First-principles data

Within DFT (PBEsol), In₃NAsSb (space group #156) (-1% uniaxial strain along [1-100]) (remark: doubtful) is found to have a ħω_p (directional average) of 2.182 eV. Sn₃Te (space group #123) was studied in DFT (PBEsol), where its ħω_p (directional average) equals 6.743 eV, its bare in-plane plasma frequency ωp,ab equals 6.486 eV, its Drude ħω_p (c-axis component) equals 7.230 eV, its orientation-averaged ρλ product equals 12.81 10⁻¹⁶ Ω m², its basal-plane resistivity scaling figure of merit (ρ0λ) equals 13.71 10⁻¹⁶ Ω m² and its (ρλ)_c equals 11.32 10⁻¹⁶ Ω m². Ca₃AgIn₂ (space group #123) was studied in r2SCAN meta-GGA, where its ħω_p (directional average) equals 5.830 eV, its bare in-plane plasma frequency ωp,ab equals 5.968 eV, its Drude ħω_p (c-axis component) equals 5.542 eV, its orientation-averaged ρλ product equals 13.01 10⁻¹⁶ Ω m², its basal-plane resistivity scaling figure of merit (ρ0λ) equals 12.27 10⁻¹⁶ Ω m² and its (ρλ)_c equals 14.77 10⁻¹⁶ Ω m². Within DFT (PBEsol), SrAl₄ (space group #139) is found to have a ħω_p (directional average) of 5.896 eV, a bare in-plane plasma frequency ωp,ab of 5.073 eV, a Drude ħω_p (c-axis component) of 7.267 eV, an orientation-averaged ρλ product of 11.94 10⁻¹⁶ Ω m², a basal-plane resistivity scaling figure of merit (ρ0λ) of 15.87 10⁻¹⁶ Ω m² and a (ρλ)_c of 7.978 10⁻¹⁶ Ω m². Within r2SCAN meta-GGA, ScPtSn (space group P63mc) is found to have a ħω_p (directional average) of 4.314 eV, a bare in-plane plasma frequency ωp,ab of 4.165 eV, a Drude ħω_p (c-axis component) of 4.599 eV, an orientation-averaged ρλ product of 13.60 10⁻¹⁶ Ω m², a basal-plane resistivity scaling figure of merit (ρ0λ) of 14.81 10⁻¹⁶ Ω m² and a (ρλ)_c of 11.70 10⁻¹⁶ Ω m². WTiC (space group #164) was studied in DFT (PBEsol), where its ħω_p (directional average) equals 3.577 eV, its bare in-plane plasma frequency ωp,ab equals 3.897 eV, its Drude ħω_p (c-axis component) equals 2.833 eV, its orientation-averaged ρλ product equals 12.65 10⁻¹⁶ Ω m², its basal-plane resistivity scaling figure of merit (ρ0λ) equals 10.73 10⁻¹⁶ Ω m² and its (ρλ)_c equals 19.68 10⁻¹⁶ Ω m². Within DFT (PBEsol), RhCu₃ (space group #47) (on the lattice of AuCu3) (remark: doubtful: the cells may be in different spin or electronic states, so their differences needn't come from the stated change) is found to have a ħω_p (directional average) of 5.126 eV and an orientation-averaged ρλ product of 7.864 10⁻¹⁶ Ω m². ZnSn₂ (space group #225) was studied in AM05, where its ħω_p (directional average) equals 7.422 eV and its orientation-averaged ρλ product equals 10.82 10⁻¹⁶ Ω m². YTi2Rh3 (space group P4/mmm) (on the lattice of YHf2Rh3) was studied in r2SCAN meta-GGA, where its ħω_p (directional average) equals 3.191 eV, its bare in-plane plasma frequency ωp,ab equals 3.743 eV, its Drude ħω_p (c-axis component) equals 1.591 eV, its orientation-averaged ρλ product equals 16.56 10⁻¹⁶ Ω m², its basal-plane resistivity scaling figure of merit (ρ0λ) equals 12.81 10⁻¹⁶ Ω m² and its (ρλ)_c equals 39.89 10⁻¹⁶ Ω m². Within r2SCAN meta-GGA, CaLaPd2As2 (space group P-3m1) is found to have a ħω_p (directional average) of 3.665 eV, a bare in-plane plasma frequency ωp,ab of 4.458 eV, a Drude ħω_p (c-axis component) of 0.739 eV, an orientation-averaged ρλ product of 25.95 10⁻¹⁶ Ω m², a basal-plane resistivity scaling figure of merit (ρ0λ) of 17.51 10⁻¹⁶ Ω m² and a (ρλ)_c of 706.0 10⁻¹⁶ Ω m². Within r2SCAN meta-GGA, InAl₂Sn (space group #225) (on the lattice of InGa2Sn) is found to have a ħω_p (directional average) of 11.72 eV and an orientation-averaged ρλ product of 5.833 10⁻¹⁶ Ω m². ordered Mg₁.₅Zn₀.₅Ag (space group #123) was studied in DFT (PBEsol), where its ħω_p (directional average) equals 7.697 eV, its bare in-plane plasma frequency ωp,ab equals 7.879 eV, its Drude ħω_p (c-axis component) equals 7.319 eV, its orientation-averaged ρλ product equals 10.39 10⁻¹⁶ Ω m², its basal-plane resistivity scaling figure of merit (ρ0λ) equals 9.921 10⁻¹⁶ Ω m² and its (ρλ)_c equals 11.47 10⁻¹⁶ Ω m². Al₂Ni₃As (space group #166) (on the lattice of Mg2Ni3As) was studied in DFT (PBEsol), where its ħω_p (directional average) equals 4.194 eV, its bare in-plane plasma frequency ωp,ab equals 3.433 eV, its Drude ħω_p (c-axis component) equals 5.404 eV, its orientation-averaged ρλ product equals 14.35 10⁻¹⁶ Ω m², its basal-plane resistivity scaling figure of merit (ρ0λ) equals 18.03 10⁻¹⁶ Ω m² and its (ρλ)_c equals 10.19 10⁻¹⁶ Ω m². Within DFT (PBEsol), ScHfW₄ (space group #216) is found to have a ħω_p (directional average) of 4.199 eV, an orientation-averaged ρλ product of 14.58 10⁻¹⁶ Ω m², a VRH Poisson's ratio of 0.325, a polycrystalline longitudinal elastic wave velocity vl of 4.716 km/s, an aggregate shear-wave velocity VS of 2.400 km/s and a ΘD (elastic) of 306.1 K. KSr2Ca3 (space group P4/mmm) was studied in DFT (PBEsol) (remark: doubtful), where its ħω_p (directional average) equals 2.519 eV, its bare in-plane plasma frequency ωp,ab equals 2.682 eV and its basal-plane resistivity scaling figure of merit (ρ0λ) equals 26.38 10⁻¹⁶ Ω m². Ni₃InSn₂ (space group #191) was studied in r2SCAN meta-GGA, where its ħω_p (directional average) equals 4.479 eV, its bare in-plane plasma frequency ωp,ab equals 3.083 eV, its Drude ħω_p (c-axis component) equals 6.417 eV, its orientation-averaged ρλ product equals 16.98 10⁻¹⁶ Ω m², its basal-plane resistivity scaling figure of merit (ρ0λ) equals 26.39 10⁻¹⁶ Ω m² and its (ρλ)_c equals 9.914 10⁻¹⁶ Ω m². Ca₃MgN (space group #221) was studied in SOGGA, where its ħω_p (directional average) equals 3.626 eV, its orientation-averaged ρλ product equals 15.99 10⁻¹⁶ Ω m², its VRH Poisson's ratio equals 0.224, its polycrystalline longitudinal elastic wave velocity vl equals 6.311 km/s, its aggregate shear-wave velocity VS equals 3.764 km/s and its ΘD (elastic) equals 428.1 K. SrCa₃Rh (space group #221) was studied in DFT (PBEsol), where its ħω_p (directional average) equals 3.609 eV, its orientation-averaged ρλ product equals 18.70 10⁻¹⁶ Ω m², its VRH Poisson's ratio equals 0.261, its polycrystalline longitudinal elastic wave velocity vl equals 4.116 km/s, its aggregate shear-wave velocity VS equals 2.341 km/s and its ΘD (elastic) equals 237.8 K. Within DFT (PBEsol), NbV₂ (space group #227) is found to have a ħω_p (directional average) of 3.335 eV, an orientation-averaged ρλ product of 7.905 10⁻¹⁶ Ω m², a VRH Poisson's ratio of 0.432, a polycrystalline longitudinal elastic wave velocity vl of 5.697 km/s, an aggregate shear-wave velocity VS of 1.974 km/s and a ΘD (elastic) of 272.7 K. BaCaSb₂N₂ (space group #115) was studied in r2SCAN meta-GGA, where its ħω_p (directional average) equals 3.793 eV, its bare in-plane plasma frequency ωp,ab equals 4.502 eV, its orientation-averaged ρλ product equals 20.05 10⁻¹⁶ Ω m² and its basal-plane resistivity scaling figure of merit (ρ0λ) equals 14.44 10⁻¹⁶ Ω m². Sc₃Ru₂Pt (space group #123) was studied in r2SCAN meta-GGA (remark: doubtful), where its ħω_p (directional average) equals 4.989 eV and its bare in-plane plasma frequency ωp,ab equals 4.989 eV. Within r2SCAN meta-GGA, rutile RuO₂ (+3.6% shear strain between [110] and [001]) is found to have a ħω_p (directional average) of 3.447 eV, an orientation-averaged ρλ product of 13.64 10⁻¹⁶ Ω m², an energy difference ΔE with respect to the unstrained lattice of 5.142 meV per atom and a shear stress component of 4.405 GPa. Experiment gives unstrained RuO2 (P42/mnm) a plasma energy of 5.22 eV (Drude term of Drude-Lorentz fit, bulk). ZrNi₄Ga (space group #216) was studied in DFT (PBEsol), where its ħω_p (directional average) equals 3.170 eV, its orientation-averaged ρλ product equals 12.39 10⁻¹⁶ Ω m², its VRH Poisson's ratio equals 0.343, its polycrystalline longitudinal elastic wave velocity vl equals 5.684 km/s, its aggregate shear-wave velocity VS equals 2.778 km/s and its ΘD (elastic) equals 399.6 K. SrZn₃Si (space group #107) was studied in r2SCAN meta-GGA, where its ħω_p (directional average) equals 5.410 eV, its bare in-plane plasma frequency ωp,ab equals 5.329 eV, its Drude ħω_p (c-axis component) equals 5.569 eV, its orientation-averaged ρλ product equals 14.84 10⁻¹⁶ Ω m², its basal-plane resistivity scaling figure of merit (ρ0λ) equals 15.16 10⁻¹⁶ Ω m² and its (ρλ)_c equals 14.22 10⁻¹⁶ Ω m². BaLaPt₄ (space group #216) was studied in DFT (PBEsol), where its ħω_p (directional average) equals 4.198 eV, its orientation-averaged ρλ product equals 11.85 10⁻¹⁶ Ω m², its VRH Poisson's ratio equals 0.333, its polycrystalline longitudinal elastic wave velocity vl equals 3.844 km/s, its aggregate shear-wave velocity VS equals 1.926 km/s and its ΘD (elastic) equals 237.4 K. Ga₂NAs (space group #160) (at 12 GPa) was studied in r2SCAN meta-GGA (remark: doubtful), where its ħω_p (directional average) equals 2.378 eV and its bare in-plane plasma frequency ωp,ab equals 2.653 eV. Sc3TaO (space group Pm-3m) was studied in DFT (PBEsol), where its ħω_p (directional average) equals 3.607 eV, its orientation-averaged ρλ product equals 10.54 10⁻¹⁶ Ω m², its VRH Poisson's ratio equals 0.287, its polycrystalline longitudinal elastic wave velocity vl equals 5.420 km/s, its aggregate shear-wave velocity VS equals 2.963 km/s and its ΘD (elastic) equals 384.9 K. Within r2SCAN meta-GGA, NbIrCu₄ (space group #216) (remark: doubtful: two programs disagree under PBEsol) is found to have a ħω_p (directional average) of 1.953 eV. LaYCu₂ (space group #225) was studied in DFT (PBEsol), where its ħω_p (directional average) equals 4.799 eV, its orientation-averaged ρλ product equals 11.63 10⁻¹⁶ Ω m², its VRH Poisson's ratio equals 0.323, its polycrystalline longitudinal elastic wave velocity vl equals 3.924 km/s, its aggregate shear-wave velocity VS equals 2.005 km/s and its ΘD (elastic) equals 239.6 K. HfPd (space group #51) was studied in r2SCAN meta-GGA (remark: doubtful), where its ħω_p (directional average) equals 4.785 eV and its orientation-averaged ρλ product equals 11.09 10⁻¹⁶ Ω m². Within r2SCAN meta-GGA, CaAlLaAg (space group #99) is found to have a ħω_p (directional average) of 2.752 eV, a bare in-plane plasma frequency ωp,ab of 3.175 eV, a Drude ħω_p (c-axis component) of 1.599 eV, an orientation-averaged ρλ product of 27.11 10⁻¹⁶ Ω m², a basal-plane resistivity scaling figure of merit (ρ0λ) of 20.50 10⁻¹⁶ Ω m² and a (ρλ)_c of 76.52 10⁻¹⁶ Ω m². AgCuAl₄ (space group #156) was studied in r2SCAN meta-GGA, where its ħω_p (directional average) equals 8.127 eV, its bare in-plane plasma frequency ωp,ab equals 7.986 eV, its Drude ħω_p (c-axis component) equals 8.403 eV, its orientation-averaged ρλ product equals 9.077 10⁻¹⁶ Ω m², its basal-plane resistivity scaling figure of merit (ρ0λ) equals 9.136 10⁻¹⁶ Ω m² and its (ρλ)_c equals 8.960 10⁻¹⁶ Ω m².